Calculated properties

HfO2 (Pca21), C on O's site next to Sc on Hf's site, charge 0, spin 1/2, on the O site with 3 Hf at a mean 2.10 Å, about C1 symmetry, nucleus: O with 3 Hf at 2.04 to 2.12 Å, 2.65 Å from the atom with the most spin
functional: r2SCAN on HSE06 geometries
remark: this charge is never the stable one; the electron may be partly the host's own; in a test radical the isotropic part was over 25% off the all-electron value
isotropic part of the ¹⁷O hyperfine tensor: -12.4 MHz
A$_{dip}$(¹⁷O) (A∥ = A$_{iso}$ + 2A_dip): -4.29 MHz

MgO (Fm-3m), Ga on Mg's site next to Ti on Mg's site, charge -1, spin 1, about C2v symmetry, nucleus: O with 5 Mg at 2.05 to 2.15 Å and 1 Ga at 2.18 Å, 4.56 Å from the atom with the most spin, mean of 2 alike
functional: HSE06
isotropic part of the ¹⁷O hyperfine tensor: 6.13 MHz
A$_{dip}$(¹⁷O) (A∥ = A$_{iso}$ + 2A_dip): 0.55 MHz
eQV_zz/h at the ¹⁷O nucleus: -0.80 MHz
EFG asymmetry parameter η: 0.05
Voronoi spin population of the atom: -0.009 electrons
local s-channel spin population (PAW-sphere projection): -0.001 electrons

alpha-alumina, gallium atom occupying an aluminum lattice site neighboring a vacant oxygen site, charge -1, spin 1/2, about C1 symmetry, nucleus: O with 3 Al at 1.75 to 1.85 Å, 2.56 Å from the atom with the most spin
functional: r2SCAN on HSE06 geometries
remark: in a test radical the isotropic part was over 25% off the all-electron value
isotropic part of the ¹⁷O hyperfine tensor: -103 MHz
A$_{dip}$(¹⁷O) (A∥ = A$_{iso}$ + 2A_dip): -11.7 MHz

HfZrO$_4$ (HZO) (#7), aluminum atom occupying a hafnium lattice site neighboring a gallium atom occupying a hafnium lattice site, polar orthorhombic phase, Hf and Zr in alternate (001) planes, charge -1, spin 1/2, about C1 symmetry, nucleus: O with 1 Ga at 1.90 Å, 1 Zr at 2.16 Å and 1 Hf at 2.22 Å, 2.91 Å from the atom with the most spin
functional: HSE06
remark: this charge is never the stable one
isotropic part of the ¹⁷O hyperfine tensor: -4.77 MHz
A$_{dip}$(¹⁷O) (A∥ = A$_{iso}$ + 2A_dip): -4.21 MHz
eQV_zz/h at the ¹⁷O nucleus: -4.06 MHz
EFG asymmetry parameter η: 0.69
Voronoi spin population of the atom: 0.022 electrons
local s-channel spin population (PAW-sphere projection): 0.001 electrons

monoclinic ZrO2 (P21/c), Se on O's site, charge +1, spin 1/2, on the O site with 3 Zr at a mean 2.09 Å, about C1 symmetry, nucleus: O with 4 Zr at 2.14 to 2.36 Å, 2.96 Å from the atom with the most spin
functional: PBEsol on HSE06 geometries
remark: this charge is never the stable one
isotropic part of the ¹⁷O hyperfine tensor: -8.35 MHz
A$_{dip}$(¹⁷O) (A∥ = A$_{iso}$ + 2A_dip): -2.87 MHz
eQV_zz/h at the ¹⁷O nucleus: -0.83 MHz
Voronoi spin population of the atom: 0.020 electrons

beta-gallium oxide, cadmium atom occupying a gallium lattice site, charge +1, spin 1, on the Ga site with 6 O at a mean 2.00 Å, about Cs symmetry, nucleus: O with 2 Ga at 1.88 to 2.01 Å and 1 Cd at 2.17 Å, with the most spin, mean of 2 alike
functional: HSE06
isotropic part of the ¹⁷O hyperfine tensor: -16.2 MHz
A$_{dip}$(¹⁷O) (A∥ = A$_{iso}$ + 2A_dip): -40.1 MHz
eQV_zz/h at the ¹⁷O nucleus: -9.15 MHz
EFG asymmetry parameter η: 0.81
Voronoi spin population of the atom: 0.502 electrons
local s-channel spin population (PAW-sphere projection): 0.008 electrons

cubic yttrium oxide (#206), germanium atom occupying an yttrium lattice site neighboring a germanium atom occupying an yttrium lattice site, charge -1, spin 1/2, on the Y site with 6 O at a mean 2.28 Å and the Y site with 6 O at a mean 2.28 Å, about C1 symmetry, nucleus: O with 3 Y at 2.15 to 2.24 Å, 2.86 Å from the atom with the most spin
functional: r2SCAN on HSE06 geometries
remark: this charge is never the stable one; in a test radical the isotropic part was over 25% off the all-electron value
isotropic part of the ¹⁷O hyperfine tensor: -61.1 MHz
A$_{dip}$(¹⁷O) (A∥ = A$_{iso}$ + 2A_dip): -14.1 MHz

quartz (silica) (#154), germanium atom occupying a silicon lattice site neighboring a magnesium atom occupying a silicon lattice site, charge -1, spin 1/2, about C1 symmetry, nucleus: O with 1 Si at 1.61 Å and 1 Mg at 1.92 Å, 2.57 Å from the atom with the most spin
functional: DD-PBE0 on HSE06 geometries
remark: HSE06, which gave the structure, may spread the hole too far
isotropic part of the ¹⁷O hyperfine tensor: -51.0 MHz
A$_{dip}$(¹⁷O) (A∥ = A$_{iso}$ + 2A_dip): -46.9 MHz
eQV_zz/h at the ¹⁷O nucleus: -4.41 MHz
Voronoi spin population of the atom: 0.285 electrons

rutile SnO2 (P42/mnm), Ta on Sn's site next to Zn on Sn's site, charge +1, spin 1, about C1 symmetry, nucleus: O with 2 Sn at 2.15 to 2.16 Å and 1 Zn at 2.31 Å, with the most spin
functional: DD-PBE0 on HSE06 geometries
isotropic part of the ¹⁷O hyperfine tensor: -25.0 MHz
A$_{dip}$(¹⁷O) (A∥ = A$_{iso}$ + 2A_dip): -67.2 MHz
eQV_zz/h at the ¹⁷O nucleus: -14.2 MHz
Voronoi spin population of the atom: 0.930 electrons

HfSiO$_4$ (hafnium silicate) (#141), titanium atom occupying a hafnium lattice site neighboring a vacant oxygen site, charge +1, spin 1/2, about Cs symmetry, nucleus: O with 1 Si at 1.62 Å, 1 Hf at 2.09 Å and 1 Ti at 2.16 Å, 2.16 Å from the atom with the most spin, mean of 2 alike
functional: PBEsol on HSE06 geometries
isotropic part of the ¹⁷O hyperfine tensor: 1.46 MHz
A$_{dip}$(¹⁷O) (A∥ = A$_{iso}$ + 2A_dip): -1.70 MHz
Voronoi spin population of the atom: 0.009 electrons